Calculated properties

Q: What does r2SCAN-D4/SMD//B3LYP-D4 give for the aqueous cleavage of the Si-O bond of Si-OH at a corner of the cage Si4O6, whose other corners bear H (a cluster model of SiO2) by water (helped by H3PO4) (3 further explicit waters, etchant at 1 mol/L, associative path) (remark: this method missed its lab check; a structure keeps a stray imaginary mode)?
A: The ΔG‡ at 25 °C (maximum rise in G from the reactants or any prior minimum) is 48.2 kJ/mol and the log10 k (Eyring, per bond, k in s⁻¹, 25 °C, 1 M etchant) is 4.4.

Q: What does ωB97M-V/C-PCM//B3LYP-D4 give for aqueous H2O2 with HCl oxidizing the Ge-Ge bond of the germanium model cluster Ge(OH)3-GeH3 (3 further explicit waters, etchant at 1 mol/L, its parts already together, an alternative to the lowest path found, multistep oxidation) (remark: this method missed its lab check; ωB97M-V's barriers for Ge and SiGe are far above those from measured etch rates)?
A: The ΔG‡ at 25 °C (maximum rise in G from the reactants or any prior minimum) is 101.9 kJ/mol.